At the DFT (r2SCAN) level, an ordered alloy with aluminum at a site fraction x = 1/8 on the titanium sublattice of titanium nitride (TiN) (Fm-3m) (neutral Ti7AlN8 cell of symmetry Fm-3m) (remark: good to about 1 Å³) shows a (V_alloy − V_host) per Al atom of -2.1 Å^3.